Q: What does PET-OMAD-S (machine-learned potential) give for the neutral Ti vacancy (V_Ti) (site 3 of 3) in titanium ruthenium aluminum carbide Ti6RuAlC4 (P-6m2) (48-atom cell, chemical potentials of the pure elements)?
A: The formation energy is 7.68 eV.